Within HSE06 hybrid DFT, Ni at the W position (Ni$_{\mathrm{W}}$) in tungstenite (tungsten(IV) sulfide) in P6$_{3}$/mmc, no. 194 (remark: a charge may not be stable; a lower state may be missing; this method missed its lab check on levels) is found to have a no-phonon line energy for hole trapping by the defect in charge state -2 of 1.30 eV, a relaxation energy for hole capture in charge state -2 of 0.57 eV, a mean phonon energy ħω for hole capture at q = -2 of 16 meV, a lower bound on the electron–phonon coupling strength (Huang–Rhys S) for hole capture at defect charge -2 of 36.1, a classical activation barrier to radiationless hole capture at a centre of charge -2 of 0.24 eV and a luminescence peak if a centre of charge -2 captures a hole radiatively of 0.74 eV.
Within transition-state theory on r2SCAN+rVV10, the reaction [C5H7O2]* + MoCl5 → Cl* + [C5H7O2]MoCl4* at a full inhibitor layer of acetylacetone (enol) (bound by Hacac → C5H7O2* + ½ H2; 2.7 per nm²) on bare W(110) surface (1.48 nm² slab cell, gas phase at 10 Pa) (remark: not checked against measurements; a lower path may exist; from a constrained structure, not a true saddle; other bonds change too; the product can fall back, so it assumes a further step that takes 1 s; the top may be a constrained point on the way into the layer; with estimated vibrations) is found to have a log10(net TOF / s⁻¹) at 250 °C, without competing reactions of 3.2, a log10(net TOF / s⁻¹) at 400 °C, without competing reactions of 0.3 and a log10(net TOF / s⁻¹) at 550 °C, without competing reactions of -2.2.
Within r2SCAN meta-GGA, a Ga atom (bonded to 4 O; 3.92 Å from the defect) at interstitial H (charge +1; as a hydroxyl; nearest metals In at 2.7 Å, Ga at 2.7 Å, In at 2.7 Å, Ga at 2.8 Å and In at 2.9 Å) in amorphous In-Ga oxide (In:Ga = 1:1) (remark: not checked against measurements; a learned potential made the glass; includes a lasting rearrangement of the glass; without the cell's charged background, about 0.2 eV higher per unit of positive charge; with the core hole its sign may differ) is found to have a ΔE$_{B}$(Ga 1s, initial state) with respect to the pristine-film Ga average of 0.38 eV and an initial-state gallium 1s core-electron binding energy minus that of the same atom without the defect of 0.31 eV.
tetragonal (P42/nmc) HfO2 (clamped to the polar phase's (101) plane at +1% biaxial strain, in its own lowest orientation) was studied in DFT-LDA (remark: the same calculation in r2SCAN+rVV10 missed its lab check), where its relative energy (polar Pca2_1 film = 0) equals 65.1 meV per formula unit.
An In atom (bonded to 5 O; to 6 O without the defect; 2.57 Å from the defect) at an O vacancy (charge 0; the missing O was bonded to 2 In, 1 Ga and 1 Zn; nearest metals Zn at 1.8 Å, Ga at 1.9 Å, In at 2.6 Å, In at 2.6 Å and Ga at 3.3 Å) in amorphous InGaZnO$_{4}$ with a low mass density of 4.75 g cm⁻³ was studied in r2SCAN meta-GGA (remark: such values missed their lab check, which had only other elements; a learned potential made the glass), where its quadrupole coupling constant C_Q of ¹¹⁵In equals 249 MHz and its electric-field-gradient (EFG) asymmetry η equals 0.82.
An In atom (bonded to 6 O; 3.21 Å from the defect) at interstitial H (charge +1; as a hydroxyl; nearest metals In at 2.7 Å, In at 2.8 Å, In at 2.8 Å, In at 3.0 Å and In at 3.0 Å) in amorphous In-Ga oxide (In:Ga = 3:1) was studied in LAK on r2SCAN geometries (remark: such values missed their lab check, which had only other elements; a learned potential made the glass; includes a lasting rearrangement of the glass), where its quadrupole coupling constant C_Q of ¹¹⁵In equals 232 MHz.
Ge-Sn bond breaking by F⁻(aq) in GeSn modeled as a GeH$_{3}$-SnH$_{3}$ cluster (extra explicit H2O: 3, etchant: 1 mol/L, pathway: direct, no adduct) was studied in PBE0-D3(BJ)/SMD//B3LYP-D4 (remark: this method missed its lab check), where its overall free-energy barrier ΔG‡ (25 °C, largest climb from the reactants or any earlier minimum) equals 146.1 kJ/mol and its base-10 logarithm of the per-bond Eyring rate in s⁻¹ at 25 °C and an etchant concentration of 1 mol L⁻¹ equals -12.8.
rupture of the Si–O bond of Si(OSiH$_{3}$)F$_{2}$-OSiH$_{3}$ (a molecular model of SiO$_{2}$) by H$_{2}$PO$_{4}$⁻-assisted water attack in aqueous medium (with 3 extra explicit water molecules and 1 M etchant, via an associative route) was studied in ωB97M-V/C-PCM//B3LYP-D4 (remark: this method missed its lab check), where its Gibbs free energy of the product complex relative to the separated reactants at 25 °C equals 24.5 kJ/mol.
an Cu atom occupying an Ru site in amorphous Ru$_{46}$W$_{28}$N$_{26}$ (arithmetic mean over sites) was studied in PBEsol on r2SCAN geometries (remark: not checked against measurements; a learned potential made the glass; only 2 sites gave a value), where its substitution energy relative to bulk Cu and bulk Ru equals 0.51 eV.
Within DD-r2SCAN, Zn on Si's site next to interstitial Li in diamond cubic Si in Fd-3m (in its lowest form at each charge) is found to have a V$_{rel}$ (q = -1, E$_{F}$ = VBM) of 6.8 Å3, a relaxation volume ΔV$_{rel}$ of the -1 charge state, Fermi energy at the conduction band edge of 9.5 Å3, a slope of defect formation energy vs. (001) biaxial tensile strain, charge state -1, Fermi level at VBM of -53 meV/%, a strain sensitivity of the defect formation energy under [110] uniaxial tensile stress, signed minimum over orientations (q = -1, Fermi level at VBM) of -30 meV/% and a max ∂E$_{form}$/∂ε for [110] uniaxial stress, tension positive, maximum taken over orientations, charge state q = -1, ε$_{F}$ = VBM of -20 meV/%.
Within RPBE, LaSi2 in I41/amd (remark: not checked against measurements) is found to have a Schottky disorder energy per formula unit, well-separated vacancies of 2.16 eV, an E$_{f}$ of an antisite pair at infinite separation of 6.81 eV, a La Frenkel pair formation energy for well-separated defects of 8.09 eV and a Si Frenkel pair formation energy for well-separated defects of 3.00 eV.
Within r2SCAN meta-GGA, w-Zn$_{0.67}$Mg$_{0.33}$O with 8.33% La and 4.17% compensating vacancies on the cation sublattice (cell and ions relaxed to zero stress, single Zn$_{26}$Mg$_{16}$La$_{4}$O$_{48}$ SQS cell) (remark: not checked against measurements) is found to have a unit-cell parameter a of 3.285 Å and a lattice constant c of 5.234 Å.
BH3 adsorbed on Ru(0001) was studied in rev-vdW-DF2 (remark: this method missed its lab check), where its adsorption energy ΔE$_{ads}$ (exothermic negative) equals -3.00 eV.
Ge on Hf's site in HfZrO4 in Pc (polar orthorhombic phase, Hf and Zr in alternate (001) planes, charge -2, atom: O with 1 Ge at 1.96 Å, 1 Hf at 2.08 Å and 1 Zr at 2.11 Å, 2.0 Å from the defect) was studied in r2SCAN ΔSCF (remark: such values missed their lab check), where its ΔE$_{B}$(O 1s) relative to the same site in the perfect lattice equals -0.45 eV, its O 1s XPS chemical shift vs. the mean of all oxygen sites in the defect-free crystal equals -0.67 eV, its initial-state contribution to the O 1s core-level shift relative to the same site in the perfect crystal equals -0.28 eV and its final-state relaxation contribution to the O 1s BE shift from the perfect-lattice value at the same site equals -0.17 eV.
the dissociative (e,2e) reaction of gas-phase MnO(OH)$_{2}$ leading to neutral Mn(OH)$_{2}$ and the O⁺ ion was studied in r2SCAN-D4//ωB97X-D3(BJ) (remark: not checked against measurements; the double hybrid and the other functionals disagree), where its thermochemical threshold at 0 K equals 17.66 eV.
Within optB88-vdW//r2SCAN+rVV10, the reaction MoOCl3* + H2 → MoHOCl2* + HCl on N-MoOCl$_{3}$* on AlN(0001) (surface Al terminated by 75% NH$_{2}$ and 25% NH$_{3}$), formed by reaction of MoOCl$_{4}$ with N-H* and elimination of HCl (slab cell with a surface area of 1.00 nm²) (remark: not checked against measurements; the polar slab has an unscreened field; the precursor's own reaction is doubtful; the reference surface relaxed to a lower form) is found to have a surface reaction barrier starting from the adsorbed state of 0.93 eV, a saddle-point energy relative to the isolated reactants of 0.83 eV, a ΔE, separated reactants → adsorbed products of 0.84 eV, a ΔE, separated reactants → separated products of 1.43 eV and an energy of desorption of the volatile product of 0.58 eV.
polar o-ZrO$_{2}$ with 6.25% of the cations replaced by Al and 1.56% of the O sites left vacant as compensation ((001) thin film under -2% epitaxial strain, equal biaxial, one Zr$_{30}$Al$_{2}$O$_{63}$ SQS supercell, single-domain, Cartesian 1 along the longest lattice vector of the polar cell, 3 along +P with fluorite as the zero of polarization) was studied in r2SCAN+rVV10 (remark: functionals disagree widely), where its clamped-ion term e33^(0) equals 0.61 C/m² and its ion-relaxation contribution to e33 equals -1.34 C/m².
Within binary-encounter-Bethe (BEB) theory on Hartree-Fock orbitals with an ωB97M-V threshold, gaseous Rh(SiH3)(CO) (name: carbonyl(silyl)rhodium) (remark: not checked against measurements; Hartree-Fock's electronic state may differ from DFT's) is found to have a k$_{iz}$ (Maxwellian, T$_{e}$ = 2 eV) of 5.4e-16 m³/s, a k$_{iz}$ (Maxwellian, T$_{e}$ = 3 eV) of 3.6e-15 m³/s, a k$_{iz}$ (Maxwellian, T$_{e}$ = 5 eV) of 2e-14 m³/s and a k$_{iz}$ (Maxwellian, T$_{e}$ = 10 eV) of 9.6e-14 m³/s.
Ti-substituted Pbca Hf$_{0.5}$Zr$_{0.5}$O$_{2}$ (antipolar orthorhombic), Ti/(all cations) = 6.25% (epitaxial constraint: polar phase (111), biaxial strain -3%, orientation of lowest energy for this phase, 1 SQS, Hf$_{15}$Zr$_{15}$Ti$_{2}$O$_{64}$) was studied in HSE06 on r2SCAN+rVV10 geometries (remark: not checked against measurements), where its relative energy (polar Pca2_1 film = 0) equals -22.8 meV per formula unit.
Within r2SCAN+rVV10, the reaction Sb2(g) → Sb2* (adsorption of a growth species) on clean Si(001)-2×1, with its top layer of As (2.36 nm² cell) (remark: not checked against measurements; includes a rearrangement of the surface) is found to have a reaction energy for adsorption (negative if exothermic) of -2.64 eV.
Within HSE06 (partly with r2SCAN force constants) + T-matrix and Boltzmann transport, H on N's site in β-Si3N4 in P63/m (2c (on the threefold axis) N site, neutral, H relaxed off the site, 1e20 defects/cm³, averaged over directions) (remark: the same calculation in r2SCAN missed its lab check; this method makes the pure crystal's conductivity far too high; rough, as an atom is too loosely held to be harmonic) is found to have a thermal resistivity increment ΔW (300 K) of 7.7 m K/kW.
Within ωB97M-V//ωB97X-D3(BJ), the gas-phase dissociative ionization e⁻ + ZrF4(NHMe2) → ZrF3(NHMe2) + F⁺ + 2 e⁻ (remark: not checked against measurements) is found to have a thermochemical threshold at 0 K of 24.21 eV.
Within RPBE + a wind-force scattering model, the jump of one host Nb atom into a neighboring Nb vacancy in Al3Nb in I4/mmm (3.83 Å jump with fractional vector -1, 0, 0, D022 structure) (remark: the same calculation in r2SCAN missed its lab check; the scattering model may not suit this case; may be far off, as the crystal has few carriers; another atom leaves its site on the way; its sign is often wrong in transition metals) is found to have a K (= Z*$_{w}$·ρ, j ∥ jump direction, negative along the electron flow) of -277 μΩ-cm.
An N atom (bonded to 2 C and In; one of 3 alike) of gaseous tris(dimethylamido)indium (In(NMe2)3) (isolated molecule) was studied in r2SCAN+rVV10, where its bonded N–C distance equals 1.45 Å and its bonded N–In distance equals 2.04 Å.
the gas-phase dissociation Mg(EtCp)2 → Mg(EtCp) + EtCp was studied in ωB97M-V//ωB97X-D3(BJ) (remark: not checked against measurements), where its energy required to break the bond at T = 0 K equals 3.51 eV.
Within ωB97M-V//ωB97X-D3(BJ), the gas-phase dissociation AlMe(SiH3)⁺ → AlMe⁺ + SiH3 (remark: not checked against measurements) is found to have a ΔE$_{diss}$(0 K) of 2.99 eV.
Within scalar-relativistic r2SCAN, a pair of neutral Pd and I atoms in vacuum (lowest unrestricted SCF solution located) is found to have a ⟨S²⟩(R = 1.4 Å) of 0.75, a ⟨S²⟩(R = 1.5 Å) of 0.75, a ⟨S²⟩(R = 1.6 Å) of 0.75, a ⟨S²⟩(R = 1.8 Å) of 0.76, a ⟨S²⟩(R = 2 Å) of 0.76 and a ⟨S²⟩(R = 2.2 Å) of 0.76.
Within r2SCAN on r2SCAN+rVV10 geometries, reacted SiMe3(NMe2) (split into C4H12NSi (on Ir and O) and CH3 (on O)) on Ir(111)-(2×2)-O (θ = 1/4, fcc sites) (adsorbed at an areal density of 0.98/nm²) (remark: other products may be lower) is found to have a work function of the adsorbate-covered surface of 3.77 eV.
Within HSE06 on r2SCAN+rVV10 geometries, wurtzite GaN with Ca on 16.7% of the cation sites and Ta on 8.33% of the cation sites (stress-free, one quasi-random Ga36Ca8Ta4N48 cell, uniform polarization reversal through the layered hexagonal structure) is found to have a calculated bandgap energy (at the transition state) of 2.34 eV.
free-standing pristine h-BN monolayer with one In adatom (where the adatom comes to rest) was studied in r2SCAN+rVV10 (remark: this method missed its lab check), where its normal distance to the central plane of the 2D layer equals 3.00 Å.
Within HSE06-D3(BJ)//r2SCAN+rVV10, the reaction O-SiMe3* + Al2Me6 → O-Al2Me5* + SiMe4 (inhibitor's displacement; following O-H* + SiMe3(NMe2) → O-SiMe3* + HNMe2; the grafted Si is bonded to one O of the surface) on OH-terminated α-cristobalite SiO$_{2}$(101), 4.9 single SiOH/nm² (lateral cell area of 1.63 nm²) (remark: not checked against measurements; a higher saddle may lie on the way) is found to have a barrier height referenced to the adsorbed state of 2.25 eV, an energy of the transition state above the separated reactants of 1.37 eV, an activation energy of the reverse reaction starting from the adsorbed products of 2.37 eV and an overall energy barrier including desorption (largest rise from any state to a later one) of 2.25 eV.
Within rev-vdW-DF2, the sublimation 1/3 Cu3(C5HF6N2)3(s) → CuC5F6HN2(g) (C5HF6N2 has SMILES FC(F)(F)c1cc(C(F)(F)F)[n-]n1) (molecular crystal, space group P-1, 2 formula units per primitive cell) (remark: this method missed its lab check on differences between like compounds; this functional's sublimation energies depend on the pseudopotentials) is found to have a magnitude of the static lattice energy (vibrations neglected) of 302.2 kJ/mol and a heat of sublimation at 298 K of 293.8 kJ/mol.